Calculated properties

HfZrTaSe6 (R3, No. 146) was studied in optB88-vdW, where its volume per atom equals 24.9 Å^3/atom.
Within MACE-MPA-0 (machine-learned potential), Sc3HfCo4 (Pmmm, No. 47) is found to have a lowest ω_opt(Γ) (< 0 if imaginary) of 80.38 cm^-1.